Computed values

Crystal  Case  Method  Remark  Result
hydroxylated monoclinic HfO₂(001) surface (7.6 bridging OH/nm²)  B atom (in B2H6; bonded to 3 H, and to O of the surface) of reacted B2H6 (rearranged), coverage 0.95 per nm²  r2SCAN on r2SCAN+rVV10 geometries  other products may be lower  Bader charge on B in the ground state 1.96 e; QTAIM charge of B in the presence of the core hole, including the hole's charge 0.58 e; number of electrons gained by the adsorbate on core-hole formation from Bader analysis, which overestimates the charge transfer 0.43
clean Ta(110) surface  B atom (in B2H4; bonded to 2 H and B, and to 3 Ta of the surface; one of 2 alike) of reacted B2H6 (split into 2 × BH2 (on Ta) and 2 × H (on Ta)), coverage 0.81 per nm²  r2SCAN on r2SCAN+rVV10 geometries  other products may be lower  Bader charge on B in the ground state 0.33 e; QTAIM charge of B in the presence of the core hole, including the hole's charge -1.01 e; number of electrons gained by the adsorbate on core-hole formation from Bader analysis, which overestimates the charge transfer 0.93
B on Ru's site in amorphous Ru80P20  mean over sites  r2SCAN  a learned potential made the glass  Bader partial charge of boron -0.09 e; V_B(B) 8.1 Å3; magnetic moment on B 0 μ_B; nearest-neighbor distance of B 2.12 Å
bare α-Al2O3(0001)  B atom (in BCl2; bonded to 2 Cl, and to O of the surface) of the adsorbed product of the step BCl3 → BCl2* + Cl*, coverage 0.73 per nm²  r2SCAN on r2SCAN+rVV10 geometries  the product may have lower forms; less sure, as electrons probably drifted into a level that the hole pulls down  QTAIM charge of B in the presence of the core hole, including the hole's charge 1.17 e; number of electrons gained by the adsorbate on core-hole formation from Bader analysis, which overestimates the charge transfer 0.65
B at an Ru site in a-Ru₇₀Ta₃₀  mean over sites  r2SCAN  a learned potential made the glass  Bader partial charge of boron -0.47 e; V_B(B) 9.0 Å3; magnetic moment on B 0 μ_B; nearest-neighbor distance of B 2.19 Å